formula & space group & case & theory & remark & binding energy to the step (from its best terrace site to its best step site, positive if it gathers at steps) [eV] & change in the step energy per length (on moving the Ge from the terrace to the step) [meV/Å] & log10 of the ratio of its best step site's occupancy to its best terrace site's (dilute Boltzmann estimate at 25 °C) & log10 of the ratio of its best step site's occupancy to its best terrace site's (dilute Boltzmann estimate at 200 °C) & log10 of the ratio of its best step site's occupancy to its best terrace site's (dilute Boltzmann estimate at 400 °C) \\
\hline
Cu & Fm$\bar{3}$m & Ge solute atom at the (111) surface, close-packed A step (square microfacet), unreconstructed vicinal (557) surface, terrace width 12.4 Å, one Ge per 7.6 Å of step length & RPBE on rescaled PBEsol geometries & the same calculation in r2SCAN+rVV10 missed its lab check; sensitive to the k-mesh & 0.11 & -14 & 1.9 & 1.2 & 0.8 \\